Simulation summary

At the DFT (PBE) level, SmPd2O4 (I41/a) (remark: 4f moments left out) shows a magnetic moment of 0.00 μB per atom.